Computed values

CaCuPtGe2 (#119) by HSE06 -> DOS near E_F (about ±0.4 eV) 0.361 states/eV per atom
Mg3ZrIr4 (#229), neutral Ir_Zr, 32-atom cell by PBEsol -> DOS near E_F (about ±0.4 eV) 0.490 states/eV per atom
zeta-Cu10Sn3 (#176), Ga_Sn, 1 in 6 by r2SCAN (remark: doubtful) -> DOS near E_F (about ±0.4 eV) 0.214 states/eV per atom
Hf3Zr3VBi2 (#157), neutral Zr_Bi, 27-atom cell by PBEsol (remark: doubtful: the average over energy may be far from the value at the Fermi level itself, and can even change the other way) -> DOS near E_F (about ±0.4 eV) 0.927 states/eV per atom
L12-ordered CrPt3, Mg_Cr, 1 in 8 by HSE06 (remark: doubtful: the cells may be in different spin or electronic states, so their differences needn't come from the stated change) -> DOS near E_F (about ±0.4 eV) 0.740 states/eV per atom, DOS spin polarization near E_F 26.91 %, total spin magnetic moment of the cell 23.03 μ_B
PdCo2Sn4 (#2) by HSE06 -> DOS near E_F (about ±0.4 eV) 0.406 states/eV per atom
NbAu2 (#191), Zr_Au, 8.33% Zr by OFR2 -> DOS near E_F (about ±0.4 eV) 0.622 states/eV per atom
Sc6Zn5Si (Cmmm) by vdW-DF-cx -> DOS near E_F (about ±0.4 eV) 0.728 states/eV per atom
Mn2Fe5Co (#139), Au_Co, 1 in 4 by optPBE-vdW -> DOS near E_F (about ±0.4 eV) 1.255 states/eV per atom, DOS spin polarization near E_F 20.66 %, total spin magnetic moment of the cell 65.08 μ_B, maximum site-projected spin moment 2.584 μ_B
Cr2CoB2 (#127), neutral v_Co, 40-atom cell by HISS (remark: doubtful: the cells may be in different spin or electronic states, so their differences needn't come from the stated change) -> DOS near E_F (about ±0.4 eV) 0.098 states/eV per atom, DOS spin polarization near E_F -54.07 %, total spin magnetic moment of the cell 38.83 μ_B, maximum site-projected spin moment 2.217 μ_B
NiPSe3 (nickel phosphorus triselenide) (#12), Si_P, 1 in 6 by rVV10 (remark: not the ground state; doubtful: the moment doesn't fit the electron count, so bands are partly filled on this k-mesh) -> DOS near E_F (about ±0.4 eV) 0.496 states/eV per atom, DOS spin polarization near E_F 10.71 %, total spin magnetic moment of the cell 8.598 μ_B, maximum site-projected spin moment 0.914 μ_B
IrGa4Al (#140), Ag_Ir, 12.5% Ag by HSE06 -> DOS near E_F (about ±0.4 eV) 0.257 states/eV per atom
MnFeSi2 (#123), Zn_Fe, 1 in 8 by optPBE-vdW -> DOS near E_F (about ±0.4 eV) 0.669 states/eV per atom
Sc4AsTe2Se2 (C2/m) by HISS -> DOS near E_F (about ±0.4 eV) 0.286 states/eV per atom, formation energy referenced to the I4/m phases of Sc4AsSe4 and Sc4AsTe4 24.80 meV/atom
IrNi2Sb6 (P-31m) by LDA -> DOS near E_F (about ±0.4 eV) 0.356 states/eV per atom
Zr3O (#167) by PBEsol -> DOS near E_F (about ±0.4 eV) 0.609 states/eV per atom
Rh3Ni2 (I4/mmm), Pd substituting for Rh (next to 4 Ni and 8 Rh), 1 in 15 by PBEsol -> DOS near E_F (about ±0.4 eV) 1.724 states/eV per atom
MgRh2Al (Fm-3m) by HSE06 (remark: doubtful) -> DOS near E_F (about ±0.4 eV) 0.260 states/eV per atom
CoAuIn3 (#156), neutral Co_In (8-fold site), 30-atom cell by PBEsol (remark: doubtful: the average over energy may be far from the value at the Fermi level itself, and can even change the other way) -> DOS near E_F (about ±0.4 eV) 0.532 states/eV per atom
Mg5Ni (#189), neutral v_Mg (next to 9 Mg and 3 Ni), 36-atom cell by SCAN -> DOS near E_F (about ±0.4 eV) 0.463 states/eV per atom
Zr2Si (dizirconium silicide) (#140) by HSEsol -> DOS near E_F (about ±0.4 eV) 0.378 states/eV per atom
Cu2InO4 (#88), neutral He_i, 28-atom cell by MS-PBEl -> DOS near E_F (about ±0.4 eV) 0.197 states/eV per atom, DOS spin polarization near E_F 48.59 %, maximum site-projected spin moment 0.544 μ_B
MgScIrPt (P4mm), Cd substituting for Mg, 1 in 8 by TM -> DOS near E_F (about ±0.4 eV) 0.267 states/eV per atom
Hf5Si4 (#92), Zr_Hf (6-fold site), 1 in 20 by PBEsol -> DOS near E_F (about ±0.4 eV) 0.503 states/eV per atom
Hf5Zr3N2 (C2/c) by HSE06 -> DOS near E_F (about ±0.4 eV) 0.681 states/eV per atom
CoAl5 (I4/mcm), Mn substituting for Co, 1 in 4 by r2SCAN -> DOS near E_F (about ±0.4 eV) 0.353 states/eV per atom, DOS spin polarization near E_F -15.97 %, total spin magnetic moment of the cell 1.83 μ_B, maximum site-projected spin moment 2.053 μ_B
Ba3ScHf2O9 (P-3m1) by PBEsol -> DOS near E_F (about ±0.4 eV) 0.626 states/eV per atom
Ga2AlN2P (#186), neutral v_Al, 36-atom cell by r2SCAN+D4 -> DOS near E_F (about ±0.4 eV) 0.190 states/eV per atom
Sc2IrCu (#123) by r2SCAN -> DOS near E_F (about ±0.4 eV) 0.555 states/eV per atom
Hf2MnRh (#123), neutral Rh_Mn, 32-atom cell by PBEsol -> DOS near E_F (about ±0.4 eV) 0.524 states/eV per atom
RuRhPt2Al4 (#99), Au_Ru, 1 in 4 by r2SCAN -> DOS near E_F (about ±0.4 eV) 0.324 states/eV per atom
Ag7Al (#12) by PBEsol -> DOS near E_F (about ±0.4 eV) 0.285 states/eV per atom